First-principles data

Crystal & Symmetry & Case & Method & Remark & Result \\
\hline
Rh-Pd-Zn-Ga compound RhPdZnGa & P4mm & (110) surface plane, 8.6 Å thick film & r2SCAN & - & E$_{vac}$ − E$_{F}$ 4.85 eV \\
WMo$_{3}$Se$_{6}$Te$_{2}$ & Pm & neutral selenium vacancy (site 4 of 6), 24-atom supercell & r²SCAN+rVV10 & - & calculated max. energy gap near E$_{F}$ 0.201 eV; calculated energy gap between occupied and unoccupied states 0.201 eV \\
beryllium zinc iodide (BeZnI$_{4}$) & C2 & iodine-site sulfur, site fraction 1/24 & HSE06+D3 & - & calculated max. energy gap near E$_{F}$ 2.453 eV; calculated energy gap between occupied and unoccupied states 1.635 eV; total magnetization of the cell 1 Bohr magnetons; maximum local spin moment 0.472 Bohr magnetons \\
calcium zinc germanide (CaZn$_{3}$Ge$_{2}$) & C2/m & (100) surface plane, 21.5 Å thick film & PBEsol & - & electronic DOS in a window of about ±0.2 eV centered on the Fermi energy 0.280 states/eV per atom \\
Ti$_{2}$TaSi$_{4}$Ge$_{2}$ & C2 & - & HSE03 & - & atomic volume 14.6 Å^3/atom \\
Rh-Sn compound Rh$_{8}$Sn & I4/mmm & - & HSE06 & doubtful: it includes the strain energy of another functional's geometry & formation energy -0.12 eV atom⁻¹ \\
calcium lanthanum platinum silicide (CaLaPtSi) & Pm & - & PET-OMAD-S (machine-learned potential) & - & speed of sound (shear waves, polycrystal) 1.809 km s⁻¹; Debye temperature (elastic) 209.1 K \\
Zn$_4$KP$_3$ & R-3m, no. 166 & (11-20) slab, 10.0 Å slab & r²SCAN+rVV10 & - & electron affinity (EA) 3.40 eV \\
Mg5La4Y & P4/mmm & (101) surface, 11.4 Å film & HSE06 & - & electronic DOS in a window of about ±0.2 eV centered on the Fermi energy 0.817 states/eV per atom \\
Pt5Pd4 & Immm & (010) surface, 16.5 Å film & EAM (force field) & - & E$_{surf}$ 2.23 J m⁻² \\
Pd-Ni-Sn compound PdNiSn$_{4}$ & P2$_{1}$/c & (010) surface plane, 3.5 Å thick film & HSE03 & - & E$_{vac}$ − E$_{F}$ 4.25 eV \\
potassium lithium indium arsenide (K$_{2}$LiInAs$_{2}$) & Cmce & (010) surface plane, 7.8 Å thick film & PBEsol & - & electron affinity (EA) 1.40 eV \\